First-principles data

cassiterite (SnO₂), pair made of a Zn-for-Sn substitution and a Ta-for-Sn substitution (Zn(Sn)–Ta(Sn)), charge 0, spin 1/2, about Cs symmetry, nucleus: Sn with 6 O at 2.03 to 2.09 Å, 4.82 Å from the atom with the most spin, mean of 2 alike
functional: hybrid DFT (HSE06)
remark: the isotropic part lacks core polarization
tin-119 hyperfine tensor eigenvalue with the smallest absolute value: 11.3 MHz
¹¹⁹Sn HFC tensor principal value (second largest in magnitude): 13.8 MHz
A(¹¹⁹Sn) principal value (largest in magnitude): 13.9 MHz